With GW (G0W0@r2SCAN), we obtain for F6 Ni1 Pt1 (R$\bar{3}$, No. 148) a computed direct band gap of 4.60 eV, a computed band gap in the presence of spin-orbit coupling of 4.23 eV, a VBM splitting between the two spin channels of 0.55 eV, a separation of the spin-resolved conduction band edges E$_c$↑ and E$_c$↓ of 0.00 eV, a Z factor at the valence band edge of 0.64 and a Z(CBM) of 0.75.

With HSE, we obtain for KLuMo$_2$O$_8$ (potassium lutetium double molybdate) (P$\bar{3}$m1, No. 164) a computed direct band gap of 5.56 eV, a computed band gap in the presence of spin-orbit coupling of 5.53 eV and a computed smallest direct gap including spin–orbit coupling (SOC) of 5.53 eV.

Calculations on Co1 Fe1 S2 (Aem2, No. 39) with HSE yield a computed direct band gap of 1.90 eV.

Calculations on Ba1 N4 W1 Zr1 (P2$_1$/m, No. 11) with HSE yield a computed direct band gap of 2.87 eV, a computed band gap in the presence of spin-orbit coupling of 2.84 eV and a computed smallest direct gap including spin–orbit coupling (SOC) of 2.86 eV.

Calculations on C$_8$H$_{12}$MnN$_2$O$_4$S (Pmc2$_1$, No. 26) with HSE yield a computed direct band gap of 4.65 eV.

Calculations on Ac1 O6 Pa1 Sr2 (P2$_1$/c, No. 14) with r²SCAN yield a computed direct band gap of 3.86 eV and a computed band gap in the presence of spin-orbit coupling of 3.35 eV.

With r2SCAN+U, we obtain for Rb$_3$CoF$_6$ (rubidium hexafluorocobaltate(III)) (P$\bar{1}$, No. 2) a computed direct band gap of 2.63 eV.

With HSE, we obtain for As2 O8 Ra1 Ti1 (C2/m, No. 12) a computed direct band gap of 4.43 eV, a computed band gap in the presence of spin-orbit coupling of 4.41 eV and a computed smallest direct gap including spin–orbit coupling (SOC) of 4.43 eV.